Simulation summary

| Formula | Space group | Method | Shear modulus [GPa] | Young's modulus [GPa] |
|---|---|---|---|---|
| Sc5Ti3N8 | R-3m | DFT (r2SCAN) | 189 | 450 |
| strontium zinc oxide (Sr₂ZnO₃) | #71 | DFT (PBEsol) | 51 | 130 |
| nickel thorium oxide (NiThO) | #63 | DFT (PBEsol) | 39 | 106 |
| Ta-Pd-Zn-Al compound TaPd₁₇Zn₇Al₇ | #216 | DFT (r2SCAN) | 36 | 100 |
| cesium terbium sulfide (CsTbS₂) | #194 | r²SCAN+rVV10 | 28 | 71 |
| NaLiPtCuSn2 | P21/c | DFT (r2SCAN) | 18 | 49 |
| As₂Ca₃O₈ | #167 | DFT (r2SCAN) | 37 | 99 |
| 2H-BaNiO₃ | #194 | DFT (r2SCAN) | 29 | 80 |
| yttrium copper oxide (YCu₃O₆) | #12 | r²SCAN+U+rVV10 | 52 | 138 |
| Hf-Cu-Au compound Hf₄CuAu₃ | #25 | DFT (PBEsol) | 25 | 72 |
| Ca₈H₄O₂₀Ti₇ | #1 | r²SCAN+U | 69 | 174 |
| titanium aluminum germanide (TiAlGe) | #129 | DFT (r2SCAN) | 72 | 178 |